DFT results

Task: estimate the r²SCAN result for Nb4C3 (space group Pm-3m).
Answer: cell volume per atom 12.6 A^3/atom

Task: estimate the r²SCAN result for Mg4NbRh4Ga (space group Amm2, #38).
Answer: cell volume per atom 15.6 A^3/atom

Q: What does r2SCAN+rVV10 give for LaSb3S6 (space group P21/m)?
A: The volumetric mass density is 4.52 g/cm³, the decomposition energy ΔE_d (compound minus competing phases) is 4 meV per atom and the cohesive energy is 3.98 eV per atom.

Q: What does r²SCAN give for a (100)-oriented FeIr2Be surface (space group Fm-3m, #225)?
A: The γ_surf is 2.85 J/m2.

Task: estimate the GGA-PBEsol result for the neutral Fe vacancy in Fe4Ni5Al10 (space group I4/m, #87) (Fe-rich).
Answer: energy of formation 0.33 eV

Task: estimate the r2SCAN+rVV10 result for Pb11In6SnTe12I6 (space group Cm, #8).
Answer: magnetization M 0.00 μB/atom

Q: What does r2SCAN+U give for Li3NiFeSc3O8 (space group P2)?
A: The computed E_gap is 1.62 eV.

Q: What does HSE give for Pb3ZrO8 (space group P2/c, #13)?
A: The magnetization M is 0.00 μB/atom.

Task: estimate the r2SCAN, with faces that a learned potential relaxed and DFT didn't result for SrO2 (space group I4/mmm, #139).
Answer: formation energy of a 5 nm nanoparticle from MLIP-relaxed slabs (no DFT relaxation) -2.016 eV per atom

Q: What does r²SCAN give for H at an interstitial site in Dy2Si9B36C (space group Cm, #8) (remark: 4f moments left out)?
A: The H–host binding energy for a single guest atom is -1.22 eV, the volume change on inserting one H atom is 4.3 Å^3 and the M_tot(host cell + one H atom) − M_tot(host cell) is 0.00 Bohr magnetons.

Task: estimate the r2SCAN+U result for Fe8VO3(PO4)(P2O7)3 (space group P1, #1).
Answer: modulus of rigidity (G) 47 GPa and elastic modulus (E) 122 GPa

Task: estimate the r²SCAN result for Rb2CuP (space group Pnma, #62).
Answer: cell volume per atom 32.1 A^3/atom